First-principles data

compound, symmetry, functional, remark, highest phonon wavenumber at q = 0 (without LO–TO splitting) [1/cm]
AgBiMo2O8, I-4m2, DFT-r2SCAN, has imaginary modes; without LO-TO splitting, 940
CaCrO(PO4), C2/c, r2SCAN+U, without LO-TO splitting, 1062
CsLiSO4, Pnma, DFT-r2SCAN, has imaginary modes; without LO-TO splitting, 1204
Pb2AuI7, P-1, r2SCAN+rVV10, without LO-TO splitting, 185
Cu2CoSiO5, C2/m, r2SCAN+U, without LO-TO splitting, 966
VCoAs, Pnma, PBEsol+U, without LO-TO splitting, 316
PbICl, Pnma, r2SCAN+rVV10, without LO-TO splitting, 187
K3BiAs6Se12, P-3, r2SCAN+rVV10, without LO-TO splitting, 286